Simulation summary

Co2InAg3Cu4 [#38] | hybrid DFT (HSE06) (remark: doubtful: it includes the strain energy of another functional's geometry) | ΔH_mix relative to CoAg2Cu2 (I4/mmm) and CoIn2Cu2 (I4/mmm): -43.79 meV per atom